Calculated properties

YSc5Ga2O2 in Amm2; HSEsol+SOC (remark: doubtful: it includes the strain energy of another functional's geometry); energy of mixing from Y3GaO and Sc3GaO in the Cmcm structure: 29.75 meV/atom